DFT results

NF$_3$ on clean Ta(110), non-dissociative adsorption, θ = 0.81 nm⁻² | r2SCAN+rVV10 (remark: at best metastable, as a reacted form is lower in r2SCAN+rVV10) | closest bonding distance of adsorbate N to surface Ta 2.39 Å | largest change in F–N bond distance upon adsorption 0.018 Å